Simulation summary

## amorphous In2O3 (a-In2O3), O atom (bonded to 4 In; 3.91 Å from the defect) at interstitial H (charge -1; as H on metal; nearest metals In at 1.9 Å, In at 2.0 Å, In at 2.9 Å, In at 3.3 Å and In at 3.4 Å)
r2SCAN results
remark: such values missed their lab check; a learned potential made the glass; the structure isn't a minimum in HSE06; usually not the lowest form at this charge
¹⁷O quadrupole coupling C_Q (eQV_zz/h): 2.15 MHz
ηQ: 0.70

## amorphous Ga2O3 (a-Ga2O3), O atom (bonded to 3 Ga at 1.90 to 1.93 Å), defect-free, quenched sample 6
r2SCAN results
remark: such values missed their lab check; a learned potential made the glass
¹⁷O quadrupole coupling C_Q (eQV_zz/h): 4.78 MHz
ηQ: 0.59

## amorphous In-Ga-Zn oxide (In:Ga:Zn = 1:1:4), O atom (bonded to 2 In and 2 Zn; 2.65 Å from the defect) at an O vacancy with one H 3.6 Å away (charge -1; as H on metal; the missing O was bonded to 2 In and 2 Zn; the metals nearest to the vacant site are In at 1.8 Å, In at 2.1 Å, Zn at 2.3 Å, Zn at 2.4 Å and In at 3.5 Å)
r2SCAN results
remark: such values missed their lab check; a learned potential made the glass; it may ionize in a larger cell; metals trap two of the electrons, and in HSE06 such forms are almost never as stable as charge +1
¹⁷O quadrupole coupling C_Q (eQV_zz/h): -1.56 MHz
ηQ: 0.78

## Ga-Zn-O in the amorphous phase (Ga:Zn at. ratio 2:1), O atom (bonded to 2 Ga and 1 Zn; 2.65 Å from the defect) at an O vacancy with one H 2.0 Å away (charge -1; as H on metal; the missing O was bonded to 2 Ga and 2 Zn; the metals nearest to the vacant site are Ga at 1.5 Å, Zn at 1.6 Å, Ga at 2.0 Å, Zn at 2.7 Å and Zn at 2.8 Å)
HSE06 on r2SCAN geometries results
remark: such values missed their lab check; a learned potential made the glass; metals trap two of the electrons
¹⁷O quadrupole coupling C_Q (eQV_zz/h): 5.39 MHz

## In-Ga-O in the amorphous phase (In:Ga at. ratio 1:5), O atom (bonded to 3 Ga; to 2 Ga without the defect; 3.86 Å from the defect) at interstitial H (charge -1; as a hydroxyl; nearest metals Ga at 2.3 Å, Ga at 2.7 Å, Ga at 2.7 Å, Ga at 2.7 Å and In at 2.8 Å)
r2SCAN results
remark: such values missed their lab check; a learned potential made the glass; metals trap two of the electrons, and in HSE06 such forms are almost never as stable as charge +1; includes a lasting rearrangement of the glass
¹⁷O quadrupole coupling C_Q (eQV_zz/h): 4.85 MHz
ηQ: 0.76

## In-Zn-O in the amorphous phase (In:Zn at. ratio 1:5), O atom (bonded to 2 In and 1 Zn; 3.61 Å from the defect) at interstitial H (charge +1; as a hydroxyl; nearest metals Zn at 2.4 Å, Zn at 2.4 Å, Zn at 2.5 Å, Zn at 2.8 Å and Zn at 2.8 Å)
LAK on r2SCAN geometries results
remark: such values missed their lab check; a learned potential made the glass
¹⁷O quadrupole coupling C_Q (eQV_zz/h): 4.72 MHz

## amorphous In-Ga-Zn oxide (In:Ga:Zn = 3:2:1), O atom (bonded to 2 In and 1 Ga; 3.06 Å from the defect) at an O vacancy holding one H (charge -1; as H on metal; the missing O was bonded to 2 In, 1 Ga and 1 Zn; nearest metals Ga at 2.1 Å, In at 2.1 Å, Zn at 2.5 Å, In at 2.5 Å and In at 3.6 Å)
HSE06 on r2SCAN geometries results
remark: such values missed their lab check; a learned potential made the glass; metals trap two of the electrons, and in HSE06 such forms are almost never as stable as charge +1; includes a lasting rearrangement of the glass
¹⁷O quadrupole coupling C_Q (eQV_zz/h): 5.50 MHz

## amorphous In-Ga-Zn-O (In:Ga:Zn = 2:3:1), O atom (neighbours Ga at 1.90 Å (which has 5 O), Ga at 1.98 Å (4 O), In at 2.11 Å (5 O), Zn at 2.20 Å (5 O); 2.47 Å from the defect) at an O vacancy (charge 0; the missing O was bonded to 2 In and 2 Ga; nearest metals Ga at 1.6 Å, In at 1.8 Å, In at 2.5 Å, Ga at 2.8 Å and Zn at 2.9 Å)
HSE06 on r2SCAN geometries results
remark: such values missed their lab check; a learned potential made the glass
¹⁷O quadrupole coupling C_Q (eQV_zz/h): 4.94 MHz
ηQ: 0.67

## amorphous InGaZnO4 (a-InGaZnO4), O atom (bonded to 3 Ga; 3.62 Å from the defect) at an O vacancy holding one H (charge -1; as H on metal; the missing O was bonded to 1 In and 2 Ga; nearest metals Ga at 1.7 Å, Ga at 1.8 Å, In at 2.4 Å, Zn at 2.8 Å and Zn at 3.2 Å)
LAK on r2SCAN geometries results
remark: such values missed their lab check; a learned potential made the glass; metals trap two of the electrons, and in HSE06 such forms are almost never as stable as charge +1
¹⁷O quadrupole coupling C_Q (eQV_zz/h): 4.77 MHz

## amorphous In-Ga-Zn oxide (In:Ga:Zn = 2:1:2), O atom (bonded to 2 In and 1 Zn at 1.98 to 2.14 Å), defect-free, quenched sample 6
r2SCAN results
remark: such values missed their lab check; a learned potential made the glass
¹⁷O quadrupole coupling C_Q (eQV_zz/h): 4.82 MHz
ηQ: 0.69

## amorphous In-Ga-Zn-O (In:Ga:Zn = 1:4:1), O atom (bonded to 2 In, 1 Ga and 1 Zn; to 1 In, 1 Ga and 1 Zn without the defect; 3.78 Å from the defect) at an O vacancy holding one H (charge -1; as H on metal; the missing O was bonded to 1 In and 2 Ga; nearest metals In at 1.7 Å, Ga at 1.9 Å, Ga at 1.9 Å, Ga at 3.2 Å and Ga at 3.6 Å)
HSE06 on r2SCAN geometries results
remark: such values missed their lab check; a learned potential made the glass; metals trap two of the electrons, and in HSE06 such forms are almost never as stable as charge +1
¹⁷O quadrupole coupling C_Q (eQV_zz/h): -3.15 MHz

## amorphous In-Ga-Zn-O (In:Ga:Zn = 1:3:2), O atom (bonded to 4 Zn; to 1 Ga and 3 Zn without the defect; 2.18 Å from the defect) at an O vacancy holding two H (charge +2; as one H on metal and a hydroxyl; the missing O was bonded to 2 Ga and 2 Zn; nearest metals Zn at 1.5 Å, Ga at 1.9 Å, Zn at 2.2 Å, Ga at 2.3 Å and Ga at 3.3 Å)
r2SCAN results
remark: such values missed their lab check; a learned potential made the glass; the sign means little, as η is near 1
¹⁷O quadrupole coupling C_Q (eQV_zz/h): -3.89 MHz
ηQ: 0.90

## amorphous In-Ga-Zn-O (In:Ga:Zn = 1:2:1), O atom (bonded to 1 In and 2 Ga at 1.86 to 2.19 Å), defect-free, quenched sample 8
HSE06 on r2SCAN geometries results
remark: such values missed their lab check; a learned potential made the glass
¹⁷O quadrupole coupling C_Q (eQV_zz/h): 5.50 MHz

## In-Ga-O in the amorphous phase (In:Ga at. ratio 1:2), O atom (bonded to 1 In and 2 Ga; 2.32 Å from the defect) at interstitial H (charge -1; as H on metal; nearest metals Ga at 1.6 Å, Ga at 1.8 Å, Ga at 2.9 Å, Ga at 3.1 Å and In at 3.2 Å)
LAK on r2SCAN geometries results
remark: such values missed their lab check; a learned potential made the glass; usually not the lowest form at this charge; includes a lasting rearrangement of the glass
¹⁷O quadrupole coupling C_Q (eQV_zz/h): 5.45 MHz

## amorphous In-Zn oxide (In:Zn = 1:1), O atom (bonded to 3 In at 2.05 to 2.21 Å), defect-free, quenched sample 7
HSE06 on r2SCAN geometries results
remark: such values missed their lab check; a learned potential made the glass
¹⁷O quadrupole coupling C_Q (eQV_zz/h): 5.41 MHz

## amorphous In-Ga oxide (In:Ga = 3:1), O atom (bonded to 4 In; 2.68 Å from the defect) at interstitial H (charge -1; as H on metal; nearest metals In at 1.8 Å, In at 1.9 Å, In at 3.0 Å, In at 3.1 Å and In at 3.1 Å)
HSE06 on r2SCAN geometries results
remark: such values missed their lab check; a learned potential made the glass; usually not the lowest form at this charge
¹⁷O quadrupole coupling C_Q (eQV_zz/h): 2.95 MHz